Gd3GaO [Pm-3m], -2.4% uniaxial strain along [001] by DFT-HSE06 (remark: not the ground state) -> magnetic moment per atom 4.51 μB per atom
intermetallic ZrTaFe$_{2}$ [P4/mmm], constrained to the ZrTaRu$_{2}$ lattice by LDA (VWN) -> magnetic moment per atom 0.27 μB per atom
intermetallic TiCu$_{3}$ [Pm-3m] by MS1 -> magnetic moment per atom 0.40 μB per atom
intermetallic CoAu$_{2}$CuSn$_{2}$ [Immm], -0.75% [100] uniaxial strain by DFT-HSE06 (remark: not the ground state) -> magnetic moment per atom 0.32 μB per atom